First-principles data

Task: estimate the r²SCAN result for Al<sub>4</sub>V<sub>5</sub> (I4/mmm, #139) (-1% biaxial strain in the (110) plane).
Answer: (110) out-of-plane strain 0.764 %